compound; symmetry; system; theory; remark; surface energy [J/m²]
Sr2Cu3O5; Cmmm; (100) surface, 7.8 Å film; r²SCAN+D3(BJ); -; 1.3
tetragonal MoRu2Al(110) surface; P4/mmm; 6.3 Å thick film; vdW-DF3-opt1; doubtful: it includes the strain energy of another functional's geometry; 2.7